Simulation summary

Crystal	Symmetry	Case	Functional	Result
MnFeGa₁₂	Amm2	-	r2SCAN+SOC	mean density of states in a window of roughly ±0.4 eV centred on E_F 0.332 states/eV per atom
CoCu	R3m	-	DFT (PBEsol)	mean density of states in a window of roughly ±0.4 eV centred on E_F 0.854 states/eV per atom; near-E_F spin polarization -57.82 %; highest spin magnetic moment among all atomic sites 1.637 Bohr magnetons
Ta₅WAl₂C₄	P-3m1	neutral tantalum on the aluminum site (Ta_Al), 48-atom host supercell	hybrid DFT (HSE06)	mean density of states in a window of roughly ±0.4 eV centred on E_F 0.237 states/eV per atom
Ti₂TaNbC₄	Pmmm	phosphorus substituting for carbon (P_C) (next to 2 Ta and 4 Ti), 1/16 substitution	hybrid DFT (HSE06)	mean density of states in a window of roughly ±0.4 eV centred on E_F 0.240 states/eV per atom
Ca₃Ir₂Ga	R-3c	-	DFT (r2SCAN)	mean density of states in a window of roughly ±0.4 eV centred on E_F 0.487 states/eV per atom
Co₃Si	P6₃/mmc	nickel substituting for cobalt (Ni_Co), 1/18 substitution	HISS	mean density of states in a window of roughly ±0.4 eV centred on E_F 0.359 states/eV per atom
V₇Ru	Im-3m	niobium substituting for vanadium (Nb_V) (next to 8 V), 1/28 substitution	DFT (r2SCAN)	mean density of states in a window of roughly ±0.4 eV centred on E_F 1.242 states/eV per atom
MgZn2-type BaMg₂	-	neutral magnesium vacancy (V_Mg) (6-fold site), 36-atom host supercell	DFT (PBEsol)	mean density of states in a window of roughly ±0.4 eV centred on E_F 0.864 states/eV per atom